{"compound": "MnRhPtGa", "space_group": "No. 119", "method": "r2SCAN", "electronic density of states at the Fermi level N(E_F) [per eV per atom]": 0.16}
{"compound": "LiCoMnO4", "space_group": "Imma", "method": "r²SCAN+U", "splitting between the top valence band and the next same-spin band [eV]": 0.06}
{"compound": "GaPO3Se", "space_group": "No. 1", "method": "r2SCAN", "Bader volume averaged over Ga sites [Å^3]": 10.9, "Bader volume averaged over P sites [Å^3]": 5.5, "Bader volume averaged over O sites [Å^3]": 17.5, "Bader volume averaged over Se sites [Å^3]": 36.9}
{"compound": "MgAu8Al2", "space_group": "C2/m", "method": "r2SCAN", "volume [Å³/atom]": 17}